Simulation summary

Task: estimate the r2SCAN+U result for OsFeSrO6 in P312.
Answer: Fermi-level DOS including spin-orbit effects 0.22 per eV per atom

Task: estimate the DFT (r2SCAN) result for Al2Au4MgY in R-3m.
Answer: Fermi-level DOS including spin-orbit effects 0.35 per eV per atom

Q: What does DFT (r2SCAN) give for InPt2Mg3Ca2 in Cm?
A: The Fermi-level DOS including spin-orbit effects is 0.52 per eV per atom.

Task: estimate the DFT (r2SCAN) result for MgIn6Sn2 in P-3m1.
Answer: Fermi-level DOS including spin-orbit effects 0.33 per eV per atom

Q: What does DFT (r2SCAN) give for Y2Pt6ZnB in R-3m?
A: The Fermi-level DOS including spin-orbit effects is 0.36 per eV per atom and the cohesive energy including spin-orbit coupling is 5.59 eV per atom.

Q: What does DFT (r2SCAN) give for Ga2PtRhCa in I-4m2?
A: The Fermi-level DOS including spin-orbit effects is 0.38 per eV per atom.

Task: estimate the DFT (r2SCAN) result for Pt2NiCo in Cmmm.
Answer: Fermi-level DOS including spin-orbit effects 0.73 per eV per atom and cohesive energy including spin-orbit coupling 5.00 eV per atom

Task: estimate the DFT (r2SCAN) result for In5Te in Cm.
Answer: Fermi-level DOS including spin-orbit effects 0.42 per eV per atom

Q: What does DFT (r2SCAN) give for CoTa8 in I4/mmm?
A: The Fermi-level DOS including spin-orbit effects is 0.89 per eV per atom and the cohesive energy including spin-orbit coupling is 7.21 eV per atom.

Task: estimate the DFT (r2SCAN) result for FeAu4 in I4/mmm.
Answer: Fermi-level DOS including spin-orbit effects 0.42 per eV per atom

Q: What does DFT (r2SCAN) give for ordered NiSb0.5As1.5 in Pm?
A: The Fermi-level DOS including spin-orbit effects is 0.38 per eV per atom.

Q: What does DFT (r2SCAN) give for Sn6NiBa2 in P-3m1?
A: The Fermi-level DOS including spin-orbit effects is 0.37 per eV per atom.